First-principles data

layered hexagonal AlN co-doped with 12.5 cat% Ca and 12.5 cat% Hf, held flat (zero stress, one Al36Ca6Hf6N48 special quasirandom structure (SQS)) was studied in LDA (remark: not checked against measurements), where its a-axis length equals 3.408 Å and its cell parameter c equals 4.296 Å.